First-principles data

| formula | symmetry | case | theory | remark | result |
|---|---|---|---|---|---|
| polar orthorhombic hafnia | No. 29 | oxygen–zirconium defect pair (O_{i}–Zr_{Hf}), charge +1, spin 1/2, about C1 symmetry, nucleus: O with 3 Hf at 2.12 to 2.21 Å and 1 Zr at 2.30 Å, 2.55 Å from the atom with the most spin | DD-PBE0 on HSE06 geometries | this charge is never the stable one; the electron may be partly the host's own | ¹⁷O hyperfine coupling (A_xx + A_yy + A_zz)/3 -3.71 MHz; ¹⁷O dipolar hyperfine coupling T (A∥ = a_iso + 2T) -2.92 MHz; electric quadrupole interaction constant eQV_zz/h of O-17 -1.22 MHz; local spin population from Voronoi analysis 0.015 electrons |
| gaseous InO2 | - | name: indium dioxide | binary-encounter-Bethe (BEB) theory on Hartree-Fock orbitals with an ωB97M-V threshold | not checked against measurements | Maxwellian EII rate coefficient at kT_e = 2 eV 1.8e-16 m³/s; Maxwellian EII rate coefficient at kT_e = 3 eV 1.4e-15 m³/s; Maxwellian EII rate coefficient at kT_e = 5 eV 8.7e-15 m³/s; Maxwellian EII rate coefficient at kT_e = 10 eV 4.4e-14 m³/s |